DFT results

formula	space group	method	theoretical band gap [eV]
Tl2SrPbO6	R3	HSE	1.0
Ta2AuAl	Pmmm	r²SCAN	0.0